With r2SCAN meta-GGA, we obtain for a Ga atom (bonded to 4 O; 2.54 Å from the defect) at interstitial H (charge -1; as H on metal; nearest metals Ga at 1.7 Å, In at 2.3 Å, Ga at 2.5 Å, Ga at 2.6 Å and Zn at 3.1 Å) in a-InGaZnO4 model prepared by cooling at 270 K/ps (remark: such values missed their lab check; a learned potential made the glass; usually not the lowest form at this charge) a NQCC C_Q for Ga-71 of -11.7 MHz and a quadrupole asymmetry parameter η of 0.57.